DFT results

When Co5PdNi4 (P3m1) (-2.25% biaxial strain in the (0001) plane) is calculated with PBEsol, the DOS within ~0.2 eV of EF is 1.009 states/eV per atom, the spin polarization near the Fermi level is -67.98 %, the maximum spin magnetic moment on a single atom is 1.712 μ_B and the average in-plane stress (tensile positive) is -11.55 GPa.
We ran r²SCAN+rVV10 on Ga2Se2Te (R-3m) and found that its DOS within ~0.2 eV of EF is 0.257 states/eV per atom.
We ran PBEsol on Nb3Al5 (Pmmm) (ε_biax = -0.75% in the (001) plane) and found that its DOS within ~0.2 eV of EF is 0.505 states/eV per atom and its average in-plane stress (tensile positive) is -1.818 GPa.
We ran LDA on MoReS4 (P-6m2) (2 GPa) and found that its DOS within ~0.2 eV of EF is 0.508 states/eV per atom.